{"compound": "SnGeO4", "space_group": "Pmmm, No. 47", "system": "(100) surface, film thickness 7.6 Å", "method": "HSE03", "E_vac − E_VBM [eV]": 7.46}
{"compound": "Hg3S2Se", "space_group": "P3m1, No. 156", "system": "(11-20) surface, film thickness 4.2 Å", "method": "rMS-RPBEl", "E_vac − E_VBM [eV]": 5.36}